DFT results

Q: What does vdW-DF-cx give for monoclinic Cu2AgAl3O6 (C2/m) (remark: doubtful: it includes the strain energy of another functional's geometry)?
A: The energy of mixing from CuAlO2 and AgAlO2 in the R-3m structure is 12.81 meV/atom.